We ran rev-vdW-DF2//r2SCAN+rVV10 on the reaction CF3COOH → C2O2F3* + H* on amorphous Al2O3 with 7.2×10¹⁴ OH/cm² (in-plane cell area 1.11 nm²) (remark: not checked against measurements; one patch of a glass that a learned potential made; the slab has a lower form) and found that its reaction energy before product desorption, relative to the separated reactants, with the surface annealed is -1.61 eV.
We ran ωB97X-D3(BJ) on gaseous Zr(SiH2Cl)Cl3 and found that its electric dipole moment is 2.60 D.
When the reaction O-H* + (O)2Si(SiCl3)Cl* → (O)3Si(SiCl3)* + HCl (later ligand exchange; following O-H* + Si2Cl6 → O-Si(SiCl3)Cl2* + HCl and then O-H* + O-Si(SiCl3)Cl2* → (O)2Si(SiCl3)Cl* + HCl; the grafted Si is bonded to two O of the surface; SiCl3 = trichlorosilyl) on amorphous SiO2 with 4.1 OH per nm² (1.45 nm² cell) is calculated with ωB97M-V//r2SCAN+rVV10 with a CCSD(T) cluster correction (remark: r2SCAN+rVV10 missed its lab check on barriers; may be largely strain; one patch of a glass that a learned potential made), the activation energy is 2.92 eV and the reverse activation energy from the adsorbed products is 1.14 eV.
As measured, Ti2Zn (I4/mmm) has a = 3.036, c = 10.678 Å (C11_b (MoSi2 type)). We ran GGA-PBEsol on MoSi2-type Ti2Zn [I4/mmm] and found that its cell parameter a is 2.961 Å and its c-axis lattice parameter is 10.737 Å.
We ran GGA-PBEsol on the Lu-rich antiphase boundary on (1 0 0) with displacement vector 1/2[1 -1 0] in L12 Al3Lu (remark: not checked against measurements) and found that its APB energy, Al-rich limit (μ_Al of elemental Al) is 1.031 J/m^2.
We ran r²SCAN on an interstitial H2 molecule in amorphous Ga-Zn oxide (Ga:Zn = 5:1) (Fermi level at the conduction band minimum, against H2 gas) (remark: a learned potential made the glass; not checked against measurements) and found that its intact-H2 formation energy standard deviation (over sites next to voids, defect charge 0) is 0.13 eV.
We ran ωB97M-V//ωB97X-D3(BJ) on H⁻ production by DEA to gas-phase AsH3 with AsH2 as the neutral fragment (remark: not checked against measurements) and found that its thermochemical threshold at 0 K is 2.33 eV.
When the cleavage of the Ge–H bond in the GeH(SiH3)F–H cluster model of SiGe by HF2⁻ in aqueous solution (with 3 extra explicit water molecules and 1 M etchant, via an associative route) is calculated with DLPNO-CCSD(T)/CBS//B3LYP-D4 plus ωB97M-V/SMD solvation (remark: this method missed its lab check; ωB97M-V's barriers for Ge and SiGe are far above those from measured etch rates), the Gibbs free energy barrier at 25 °C (largest rise from the reactants or any preceding minimum) is 134.3 kJ mol⁻¹ and the log10 of the reaction rate per bond in 1/s from the Eyring equation at 25 °C with 1 M etchant is -10.7.
We ran LAK on r2SCAN geometries on a Ga atom (neighbours O at 1.86, 1.86, 1.89 and 1.98 Å; nearest metal Ga at 2.98 Å; 2.1 Å from the defect) at an O vacancy (charge +1; the missing O was bonded to 1 In and 2 Ga; nearest metals In at 2.1 Å, Ga at 2.1 Å, Ga at 2.8 Å, Ga at 3.2 Å and Ga at 3.3 Å) in amorphous In-Ga-Zn-O (In:Ga:Zn = 1:3:2) (remark: not checked against measurements; a learned potential made the glass; it may ionize in a larger cell; the isotropic part lacks core polarization; this form is never the stable one in HSE06) and found that its A_iso(⁶⁹Ga) is 185 MHz, its ⁶⁹Ga hyperfine tensor principal component with the smallest absolute value is 174 MHz, its intermediate-magnitude principal component of the gallium-69 hyperfine interaction is 174 MHz and its ⁶⁹Ga hyperfine coupling Azz (largest-magnitude principal value) is 206 MHz.
When interstitial Ru in zinc-blende InP [F-43m] is calculated with r2SCAN+rVV10 (remark: the spin is unsure; a lower state may be missing), the number of unpaired electrons in the 0 charge state is 2 and the Ru local moment for q = 0 (PAW sphere) is 1.34 μ_B.
When an O vacancy with 2 N replacing 2 neighboring O near the a-SiO2/a-InGaZnO4 interface (model 2) (d_int = 0.4 Å (in a-SiO2, from interface #1)) is calculated with HSE (remark: one site in one model; this method missed its lab check), the isotropic 14N hyperfine parameter at the most spin-polarized atom in charge state +1 is 24.5 MHz.
When monoclinic (P21/c) ZrO2 with Y on 6.25% of the cation sites and compensating vacancies on 1.56% of the O sites (clamped to the polar phase's (001) plane at -1% biaxial strain, in its own lowest orientation, one quasi-random Zr30Y2O63 cell) is calculated with r2SCAN+rVV10, the cell volume normalized per cation site is 34.81 Å^3 and the mean of the two in-plane normal stresses (positive in tension) is -5.3 GPa.